r2SCAN+rVV10 gives the reaction Ti-O + CH3OH → Ti-OCH3 + H-O of one molecule with one Ti-O bond in amorphous phase of TiO₂ (precursor complex for attack at the Ti of one TiO6 unit, on a typical 1.96 Å bond whose leaving O is shared by 3 Ti at 99° and 102° to it) (remark: a learned potential made the glass; other bonds change too) a Bader charge on the attacked Ti atom of 2.30 e, a Bader charge of the leaving oxygen of -1.18 e, a net atomic charge of the molecule's O from Bader analysis of -1.23 e and a Bader charge of the transferred hydrogen of 0.65 e.
r2SCAN+rVV10 predicts that the reaction Ti-O + H2 → Ti-H + H-O of one molecule with one Ti-O bond in amorphous phase of SrTiO₃ (at one 1.79 Å bond picked for a low transition state, with the attacked Ti bonded to 5 O, and the leaving O to 1 Ti and 3 Sr at angles of 108°, 119° and 131° to the bond, before the molecule comes) (remark: a learned potential made the glass) has a Bader charge on the attacked Ti atom of 2.20 e and a Bader charge of the leaving oxygen of -1.27 e.